| Compound | Case | Method | Remark | Result |
|---|---|---|---|---|
| amorphous indium gallium oxide with an atomic In:Ga ratio of 1:1 | Ga atom (bonded to 4 O; 3.30 Å from the defect) at an O vacancy (charge 0; the missing O was bonded to 3 Ga; nearest metals Ga at 1.5 Å, Ga at 1.7 Å, Ga at 2.5 Å, In at 3.0 Å and Ga at 3.3 Å) | r2SCAN meta-GGA | such values missed their lab check; a learned potential made the glass | ⁷¹Ga C_Q 12.8 MHz; asymmetry ηQ of the quadrupole coupling tensor 0.39 |
| amorphous InGaZnO_x (In/Ga/Zn molar ratio 1/3/6) | Ga atom (bonded to 4 O; to 5 O without the defect; 2.19 Å from the defect) at an O vacancy holding one H (charge +1; as H on metal; the missing O was bonded to 2 In, 1 Ga and 1 Zn; nearest metals In at 1.8 Å, Zn at 2.2 Å, Ga at 2.2 Å, In at 2.5 Å and Zn at 3.4 Å) | HSE06 on r²SCAN geometries | such values missed their lab check; a learned potential made the glass; includes a lasting rearrangement of the glass | ⁷¹Ga C_Q 30.5 MHz |
| amorphous InGaZnO_x (In/Ga/Zn molar ratio 2/1/2) | Ga atom (bonded to 4 O; to 5 O without the defect; 2.97 Å from the defect) at interstitial H (charge -1; as H on metal; nearest metals Zn at 1.8 Å, In at 1.8 Å, Zn at 3.0 Å, Ga at 3.0 Å and In at 3.0 Å) | HSE06 on r²SCAN geometries | such values missed their lab check; a learned potential made the glass; usually not the lowest form at this charge; includes a lasting rearrangement of the glass | ⁷¹Ga C_Q -16.0 MHz |
| amorphous gallium zinc oxide with an atomic Ga:Zn ratio of 1:1 | Ga atom (bonded to 4 O at 1.76 to 1.96 Å), pristine structure from quench run 2 | r²SCAN with semicore states | such values missed their lab check; a learned potential made the glass | ⁷¹Ga C_Q 29.0 MHz |
| InGaZnO4 (amorphous) | Ga atom (bonded to 4 O; 3.47 Å from the defect) at interstitial H (charge -1; as H on metal; nearest metals Zn at 1.6 Å, In at 2.1 Å, Zn at 2.8 Å, In at 3.0 Å and Ga at 3.3 Å) | LAK on r²SCAN geometries | such values missed their lab check; a learned potential made the glass; usually not the lowest form at this charge | ⁷¹Ga C_Q -9.5 MHz |
| Ga2O3 (amorphous) | Ga atom (bonded to 4 O and 1 H; to 5 O without the defect; 1.78 Å from the defect) at an O vacancy holding one H (charge -1; as H on metal; the missing O was bonded to 3 Ga; nearest metals Ga at 1.8 Å, Ga at 1.9 Å, Ga at 2.4 Å, Ga at 3.3 Å and Ga at 3.6 Å) | r2SCAN meta-GGA | such values missed their lab check; a learned potential made the glass; metals trap two of the electrons, and in HSE06 such forms are almost never as stable as charge +1 | ⁷¹Ga C_Q 10.5 MHz; asymmetry ηQ of the quadrupole coupling tensor 0.55 |
| amorphous gallium zinc oxide with an atomic Ga:Zn ratio of 2:1 | Ga atom (bonded to 4 O at 1.82 to 1.89 Å), pristine structure from quench run 1 | LAK on r²SCAN geometries | such values missed their lab check; a learned potential made the glass; the sign means little, as η is near 1 | ⁷¹Ga C_Q 15.4 MHz |
| amorphous InGaZnO_x (In/Ga/Zn molar ratio 3/2/1) | Ga atom (bonded to 6 O; 3.79 Å from the defect) at interstitial H (charge +1; as a hydroxyl; nearest metals In at 2.6 Å, Ga at 2.6 Å, In at 2.8 Å, In at 3.1 Å and In at 3.1 Å) | HSE06 on r²SCAN geometries | such values missed their lab check; a learned potential made the glass; includes a lasting rearrangement of the glass | ⁷¹Ga C_Q -12.4 MHz |
| amorphous InGaZnO_x (In/Ga/Zn molar ratio 2/1/1) | Ga atom (with a share of the trapped electrons; neighbours O at 1.84, 1.87 and 1.93 Å; nearest metal In at 2.81 Å; 1.62 Å from the defect) at an O vacancy (charge 0; the missing O was bonded to 2 In and 1 Ga; nearest metals Ga at 1.6 Å, In at 1.9 Å, In at 2.6 Å, Zn at 2.7 Å and Zn at 2.9 Å) | LAK on r²SCAN geometries | such values missed their lab check; a learned potential made the glass | ⁷¹Ga C_Q 14.7 MHz; asymmetry ηQ of the quadrupole coupling tensor 0.60 |
| amorphous InGaZnO_x (In/Ga/Zn molar ratio 1/3/2) | Ga atom (bonded to 4 O; to 5 O without the defect; 2.03 Å from the defect) at an O vacancy (charge +2; the missing O was bonded to 1 In, 1 Ga and 1 Zn; nearest metals Zn at 1.7 Å, Ga at 2.0 Å, In at 2.3 Å, Ga at 2.6 Å and Ga at 2.8 Å) | r2SCAN meta-GGA | such values missed their lab check; a learned potential made the glass | ⁷¹Ga C_Q 20.7 MHz; asymmetry ηQ of the quadrupole coupling tensor 0.62 |
| amorphous In-Ga oxide (In:Ga = 1:2) | Ga atom (bonded to 4 O; 3.19 Å from the defect) at interstitial H (charge -1; as H on metal; nearest metals In at 1.8 Å, Ga at 1.9 Å, Ga at 3.2 Å, In at 3.3 Å and Ga at 3.7 Å) | r2SCAN meta-GGA | such values missed their lab check; a learned potential made the glass; usually not the lowest form at this charge | ⁷¹Ga C_Q 15.3 MHz; asymmetry ηQ of the quadrupole coupling tensor 0.84 |
| amorphous InGaZnO_x (In/Ga/Zn molar ratio 3/1/1) | Ga atom (bonded to 4 O; 3.34 Å from the defect) at an O vacancy holding one H (charge -1; as H on metal; the missing O was bonded to 3 In; nearest metals In at 1.8 Å, In at 1.9 Å, In at 2.1 Å, Ga at 3.5 Å and In at 3.7 Å) | HSE06 on r²SCAN geometries | such values missed their lab check; a learned potential made the glass; it may ionize in a larger cell; metals trap two of the electrons, and in HSE06 such forms are almost never as stable as charge +1 | ⁷¹Ga C_Q 20.7 MHz |
| amorphous InGaZnO_x (In/Ga/Zn molar ratio 1/2/1) | Ga atom (bonded to 4 O at 1.82 to 1.86 Å), pristine structure from quench run 3 | LAK on r²SCAN geometries | such values missed their lab check; a learned potential made the glass; the sign means little, as η is near 1 | ⁷¹Ga C_Q 9.7 MHz |
| amorphous gallium zinc oxide with an atomic Ga:Zn ratio of 5:1 | Ga atom (bonded to 4 O; 3.60 Å from the defect) at interstitial H (charge -1; as H on metal; nearest metals Ga at 1.6 Å, Ga at 2.5 Å, Ga at 2.8 Å, Ga at 3.0 Å and Ga at 3.3 Å) | LAK on r²SCAN geometries | such values missed their lab check; a learned potential made the glass; usually not the lowest form at this charge | ⁷¹Ga C_Q -16.9 MHz |
| amorphous InGaZnO_x (In/Ga/Zn molar ratio 1/1/4) | Ga atom (bonded to 4 O; 3.14 Å from the defect) at an O vacancy holding one H (charge -1; as H on metal; the missing O was bonded to 2 Ga and 1 Zn; nearest metals Ga at 1.8 Å, Zn at 1.9 Å, Ga at 2.7 Å, Ga at 3.1 Å and Ga at 3.4 Å) | LAK on r²SCAN geometries | such values missed their lab check; a learned potential made the glass; it may ionize in a larger cell; metals trap two of the electrons, and in HSE06 such forms are almost never as stable as charge +1 | ⁷¹Ga C_Q -9.3 MHz |
| amorphous InGaZnO_x (In/Ga/Zn molar ratio 4/2/3) | Ga atom (bonded to 4 O and 1 H; to 4 O without the defect; 1.87 Å from the defect) at an O vacancy holding two H (charge 0; as two H on metals; the missing O was bonded to 3 In and 1 Zn; nearest metals Zn at 2.1 Å, In at 2.2 Å, In at 2.3 Å, In at 2.5 Å and Zn at 3.1 Å) | r2SCAN meta-GGA | such values missed their lab check; a learned potential made the glass | ⁷¹Ga C_Q -7.2 MHz; asymmetry ηQ of the quadrupole coupling tensor 0.73 |
| amorphous InGaZnO_x (In/Ga/Zn molar ratio 1/1/2) | Ga atom (bonded to 5 O; 3.19 Å from the defect) at an O vacancy holding two H (charge +2; as one H on metal and a hydroxyl; the missing O was bonded to 2 In and 2 Zn; nearest metals Zn at 1.8 Å, In at 2.1 Å, In at 2.4 Å, Zn at 3.0 Å and Ga at 3.4 Å) | LAK on r²SCAN geometries | such values missed their lab check; a learned potential made the glass; the sign means little, as η is near 1 | ⁷¹Ga C_Q 17.7 MHz |
| amorphous indium gallium oxide with an atomic In:Ga ratio of 1:5 | Ga atom (bonded to 4 O; 2.94 Å from the defect) at interstitial H (charge +1; as a hydroxyl; nearest metals Ga at 2.4 Å, Ga at 2.5 Å, In at 2.5 Å, Ga at 2.8 Å and Ga at 2.9 Å) | HSE06 on r²SCAN geometries | such values missed their lab check; a learned potential made the glass | ⁷¹Ga C_Q 20.6 MHz |
| amorphous InGaZnO_x (In/Ga/Zn molar ratio 1/4/1) | Ga atom (bonded to 4 O; 2.00 Å from the defect) at an O vacancy (charge +2; the missing O was bonded to 3 Ga; nearest metals Ga at 2.0 Å, Ga at 2.1 Å, Ga at 2.2 Å, Ga at 2.9 Å and Ga at 3.5 Å) | LAK on r²SCAN geometries | such values missed their lab check; a learned potential made the glass; includes a lasting rearrangement of the glass | ⁷¹Ga C_Q 25.6 MHz |
| amorphous indium gallium oxide with an atomic In:Ga ratio of 2:1 | Ga atom (bonded to 5 O; to 6 O without the defect; 2.09 Å from the defect) at an O vacancy (charge +2; the missing O was bonded to 3 In and 1 Ga; nearest metals Ga at 2.1 Å, In at 2.2 Å, In at 2.6 Å, In at 2.6 Å and Ga at 3.3 Å) | LAK on r²SCAN geometries | such values missed their lab check; a learned potential made the glass | ⁷¹Ga C_Q -16.4 MHz |
| amorphous InGaZnO_x (In/Ga/Zn molar ratio 3/1/2) | Ga atom (with a share of the trapped electrons; neighbours O at 1.88, 1.89 and 1.94 Å; nearest metal Zn at 2.75 Å; 1.46 Å from the defect) at an O vacancy (charge 0; the missing O was bonded to 2 In, 1 Ga and 1 Zn; nearest metals Ga at 1.5 Å, In at 1.9 Å, Zn at 2.0 Å, In at 2.6 Å and Ga at 3.0 Å) | r2SCAN meta-GGA | such values missed their lab check; a learned potential made the glass | ⁷¹Ga C_Q 10.8 MHz; asymmetry ηQ of the quadrupole coupling tensor 0.87 |
| amorphous InGaZnO_x (In/Ga/Zn molar ratio 5/1/6) | Ga atom (bonded to 4 O; 2.85 Å from the defect) at interstitial H (charge -1; as a hydroxyl; nearest metals In at 2.6 Å, In at 2.7 Å, In at 2.7 Å, Zn at 2.8 Å and Ga at 2.9 Å) | HSE06 on r²SCAN geometries | such values missed their lab check; a learned potential made the glass; metals trap two of the electrons, and in HSE06 such forms are almost never as stable as charge +1; includes a lasting rearrangement of the glass | ⁷¹Ga C_Q 23.2 MHz |